Calculated properties

compound, space group, system, theory, result
chalcopyrite cadmium silicon diarsenide, -, -, DFT (PBEsol), Debye temperature derived from elastic moduli 292.0 K
As3GeNb2, "P-4m2, No. 115", -, DFT (PBEsol), bulk modulus B 148 GPa
Ag2Al8Ni3Rh3, "P4/mmm, No. 123", cell parameters taken from Rh3Ni3Cu2Al8, r2SCAN meta-GGA, average nearest-neighbor distance ⟨dNN⟩ 2.529 angstrom; Ag-site bond length averaged over the 8 nearest neighbours 2.561 angstrom
ScBiO4, Cmmm, at 6 GPa, HSE06 hybrid DFT, average volume per atom 12.3 Å³/atom
CuGa2PS2, "I-4m2, No. 119", uniaxial strain ∥ [001]: +4.5%, revTPSS, hole conductivity effective mass (directional harmonic mean) 0.327 m₀
AgCuGa2W4, "Pm, No. 6", "(001) biaxial strain, ε = +3%", DFT-LDA, DOS within ~0.2 eV of EF 0.432 states/eV per atom
Fe2O7V2, "C2/c, No. 15", -, r2SCAN meta-GGA, ρ_calc 3.739 g/cm^3; average nearest-neighbor distance ⟨dNN⟩ 1.759 angstrom; lattice constant a 7.348 angstrom; cell parameter along the b axis 8.147 angstrom; unit-cell parameter c 10.25 angstrom; angle β between the conventional lattice vectors a and c 109.5 °
ordered In0.5Al0.5P0.75Sb0.25, "R3m, No. 160", "(11-20)-plane biaxial strain: -3%, cell clamped out of plane", r2SCAN meta-GGA, average nearest-neighbor distance ⟨dNN⟩ 2.423 angstrom; d_min(P–first shell) 2.311 angstrom; distance from phosphorus to the furthest atom in its first coordination sphere 2.515 angstrom